First-principles data

compound; system; functional; remark; result
CH2NH* dissociation into CH2* and NH* on the N/Ti-terminated TiN(100) surface; -; rev-vdW-DF2; the barrier may be too low, as DFT didn't follow the whole path; "TS C···N distance (bond cleavage) 3.27 Å; magnitude of the imaginary vibrational wavenumber at the saddle point, slab kept rigid 10 cm-1; net Bader charge of the adsorbate at the transition state -1.36 e; zero-point vibrational energy correction to the forward reaction barrier -0.19 eV"
[CeF(H2O)7]³⁺(aq) + F⁻(aq) ⇌ [CeF2(H2O)6]²⁺(aq) + H2O; -; PBE0-D3(BJ)/SMD//B3LYP-D4 with 12 explicit outer waters; "the same calculation in ωB97M-V/SMD missed its lab check; the method's mean absolute error on like measurements is 2.2 log units"; binding constant expressed as log10 K at 25 °C 6.6
C2H5(a) → CH3CH(a) + H(a) on the Pt(111) facet; -; rev-vdW-DF2; not checked against measurements; reaction energy at infinite separation of the adsorbed species -0.01 eV
Al in place of one Si atom 5.1 Å below the Si-terminated C49-TiSi2(021) surface; axes a < c < b; BEEF-vdW on rescaled rev-vdW-DF2 geometries; "the same calculation in rev-vdW-DF2 missed its lab check on pure metals; the real surface would probably be partly covered by its own adatoms"; substitution energy E_sub (Al on the Si site, elemental solid reference states) 0.14 eV
ionizing collision of an electron with a free TaCl2I molecule producing TaCl2 + I⁺ + 2e; -; CCSD(T)//ωB97X-D3(BJ); "not checked against measurements; includes a large, rough spin-orbit shift; a ground state's spin is unsure"; thermochemical threshold at 0 K 13.48 eV
non-crystalline In–Ga–Zn oxide with [In]:[Ga]:[Zn] = 5:1:3; "In atom (with a share of the trapped electrons; neighbours O at 2.15, 2.26, 2.29, 2.38 and 2.65 Å; nearest metal In at 3.04 Å; 4.92 Å from the defect) at an O vacancy holding one H (charge -1; as H on metal; the missing O was bonded to 3 In and 1 Zn; nearest metals In at 1.7 Å, Zn at 2.1 Å, In at 2.5 Å, In at 2.6 Å and In at 3.4 Å)"; LAK on r2SCAN geometries; "such values missed their lab check, which had only other elements; a learned potential made the glass; it may ionize in a larger cell; metals trap two of the electrons, and in HSE06 such forms are almost never as stable as charge +1"; "¹¹⁵In quadrupolar coupling constant C_Q -211 MHz; EFG tensor asymmetry 0.80"
Co ad-cluster of 6 atoms on Al(111); non-reacted adsorption configuration; RPBE; "the same calculation in r2SCAN+rVV10 missed its lab check; a larger cell may hold a lower, longer shape; rests on an intact structure that is metastable against reacting with the surface"; energy of the heaped or upright form less the flat-lying form 0.69 eV
O-deficient, Cd-doped monoclinic HfO2 (P21/c), 3.12% of cation sites holding Cd and 1.56% of O sites empty for charge neutrality; unstressed, disorder represented by a single Hf31CdO63 quasirandom cell; r2SCAN+rVV10; not checked against measurements; calculated E_g (counting any defect levels) 4.0 eV
layered hexagonal (held flat) GaN with Sc on 25% of the cation sites; clamped to the wurtzite phase's (0001) plane at -3% biaxial strain, one quasi-random Ga36Sc12N48 cell; r2SCAN; not checked against measurements; "lattice parameter a 3.175 Å; lattice constant c 5.615 Å"
initially unpassivated molybdenum (110) surface with hydrogen adsorbed to an areal density of 10.7 atoms/nm²; removal of one surface atom as Mo(g), periodic surface cell, 0.84 nm² in area; rev-vdW-DF2//r2SCAN+rVV10; "not checked against measurements; an upper bound"; minimum removal energy over the sites sampled, any ligands coming from the surface 8.23 eV
H2O/2OH defect from one additional water molecule in amorphous In-Ga-Zn-O (cation composition 1:1:4); at a site beside a void where it rests at charge 0 as two hydroxyls, with O bonded to Ga at 1.88 Å, Zn at 2.04 Å, Zn at 2.30 Å, and O bonded to Zn at 1.93 Å, Zn at 1.99 Å, Fermi level at the conduction band minimum, against water vapour; DD-PBE0; "a learned potential made the glass; not checked against measurements, and a related check on crystals missed; without dispersion; one site in one model"; E_form, charge state 0 -0.84 eV
HNEt2 adsorbed on β-Si3N4(0001) with 6.0 NH2 and 6.0 NH per nm²; coverage 0.67 per nm², intact; HSE06-D3//r2SCAN+rVV10; not checked against measurements; energy of adsorption, negative when adsorption is favorable -0.51 eV